Simulation summary

rev-vdW-DF2 run on H/NiAl(110) (Al/Ni termination, O precoverage 6.4 nm⁻²), 0.94 nm² surface supercell (remark: the search may have missed a lower arrangement of the layer) finished: d(H_ads–Ni_surf), shortest = 1.70 angstrom, d(H_ads–Al_surf), shortest = 2.03 angstrom